Crystal	Space group	Functional	Result
Hg1 I6 Rh1 Tl1	P312, No. 149	PET-MAD-S 1.6 (machine-learned potential)	G_VRH 4.42 GPa; E_VRH 11.99 GPa; single-crystal elastic constant C11 27.85 GPa; single-crystal elastic constant C12 18.15 GPa; single-crystal elastic constant C13 9.75 GPa; single-crystal elastic constant C33 12.55 GPa
ordered RbAgSe₀.₅Te₀.₅	P6̄m2, No. 187	PET-MAD-S 1.6 (machine-learned potential)	G_VRH 15.84 GPa; E_VRH 39.98 GPa; single-crystal elastic constant C11 67.01 GPa; single-crystal elastic constant C12 28.41 GPa; single-crystal elastic constant C13 13.16 GPa; single-crystal elastic constant C33 32.15 GPa
Al1 N2 Nb4 Si1	P6̄m2, No. 187	PET-MAD-S 1.6 (machine-learned potential)	G_VRH 103.4 GPa; E_VRH 264.1 GPa; single-crystal elastic constant C11 302.1 GPa; single-crystal elastic constant C12 124.1 GPa; single-crystal elastic constant C13 156.7 GPa; single-crystal elastic constant C33 307.2 GPa
F5 Li2 Mo1 O1	Cm, No. 8	PET-OMat-S (machine-learned potential)	G_VRH 30.72 GPa; E_VRH 76.52 GPa; Poisson's ratio (Voigt–Reuss–Hill average) 0.245; longitudinal sound velocity vl (polycrystalline) 4.996 km s⁻¹; S-wave velocity of the polycrystalline material 2.902 km s⁻¹; Debye characteristic temperature from elastic data 428.9 K